We ran rev-vdW-DF2 on one arsenic atom incorporated substitutionally on the titanium sublattice 1.3 Å beneath the C49-TiSi₂(021) surface terminated by silicon (axes a < c < b, As relaxes off the site) (remark: the real surface would probably be partly covered by its own adatoms; metastable, as the impurity lies lower away from the site) and found that its z(As) − z(top atoms of clean surface) is 0.60 Å, its As displacement from the ideal lattice site is 1.93 Å, its shortest As–Si distance is 2.41 Å, its partial charge on As from Bader analysis is -0.41 e and its greatest distance moved by a host atom is 0.24 Å. When C on Al's site in wurtzite AlN (space group P63mc) (net spin 0 μB at charge +1 and 1 μB at charge 0) is calculated with DD-r2SCAN, the mass-weighted structural difference ΔQ = (Σ m_i ΔR_i²)^½ between charge states +1 and 0 is 3.67 amu^½ Å and the peak atomic displacement for the +1/0 charge-state pair is 0.61 Å.